With PET-MAD-S 1.6 (machine-learned potential), we obtain for Sc₂AlF₉ in P-3m1 (-1.6% (0001) biaxial strain) a volume of 14.5 Å³/atom.
Calculations on NbCoGa₂ in P4/mmm (uniaxially strained by -3% along [100]) with r2SCAN+rVV10 yield a net moment of 0.15 μB/atom.